Computed values

Within DFT (r2SCAN), NiCu2Sn4 in C2/m is found to have a Drude plasma energy ħΩ_p of 6.08 eV, a root-mean-square Fermi velocity of 8.99 ×10⁵ m/s, a product of resistivity and mean free path of 12.5 ×10⁻¹⁶ Ω m², a plasma frequency along the direction where it is lowest of 5.62 eV, a largest principal plasma frequency of 6.45 eV and a ρ × λ (best axis) of 11.6 ×10⁻¹⁶ Ω m².

Ba2SeF2 in Fddd was studied in r²SCAN+rVV10, where its electric field gradient V_zz at F equals -1.20 ×10²¹ V/m² and its asymmetry parameter η of the F EFG tensor equals 0.97.

C17H12Cl5N4Re in P-1 was studied in r²SCAN+rVV10, where its E_hull equals 301 meV atom⁻¹, its cohesive energy per atom equals 5.04 eV atom⁻¹, its density equals 2.17 g/cm^3 and its formation energy with SOC equals -0.095 eV atom⁻¹.

intermetallic Mn₂MoAl in #123 was studied in r²SCAN with spin–orbit coupling, where its MAE per unit volume equals 0.38 MJ/m³, its magnetic anisotropy energy (MAE) equals 0.068 meV per magnetic atom, its μ₀H_a equals 0.88 T, its κ (magnetic hardness) equals 0.64, its BH_max limit equals 227 kJ/m³ and its spin part of the magnetisation equals 1.07 T.

Within DFT (r2SCAN), half-Heusler yttrium palladium bismuthide is found to have a V/N of 24.9 A^3/atom.

intermetallic Ti₃Mo₂Pt in #65 was studied in DFT (r2SCAN), where its ⟨q_Bader⟩(Ti) equals 1.25 e, its ⟨q_Bader⟩(Mo) equals -0.94 e and its ⟨q_Bader⟩(Pt) equals -1.86 e.

SrCuMn2Se4 in Cmcm was studied in hybrid DFT (HSE06), where its calculated E_g (one spin channel) equals 2.04 eV.

Ag₂SbTe₃ in #71 was studied in r²SCAN+rVV10, where its bare Drude plasma energy equals 4.67 eV, its smallest principal value of unscreened ħω_p equals 3.93 eV, its solar absorptance of an opaque sample equals 38 %, its T_vis of a 10 nm film equals 17 % and its mean interband ε″ (800–2500 nm) equals 29.